Ga substituting for Pb in PbSiGe2 [Pmm2] (1 in 8) was studied in r2SCAN, where its electronic density of states near the Fermi level (within about 0.4 eV) equals 0.123 states/eV per atom.
A neutral nitrogen vacancy in HfN₂Nb [No. 156] (36-atom cell) was studied in PBEsol, where its electronic density of states near the Fermi level (within about 0.4 eV) equals 0.371 states/eV per atom.